Calculated properties

r2SCAN+rVV10 run on bare W(110), tetrakis(dimethylamido)zirconium adsorbed, 1.13 nm² cell finished: shortest distance from the molecule's Zr to the surface's W = 2.99 Å, shortest distance from the molecule's N to the surface's W = 2.27 Å, elongation of the molecule's most stretched Zr-N bond on adsorption = 8 %, net Bader charge of the adsorbed molecule = -0.42 e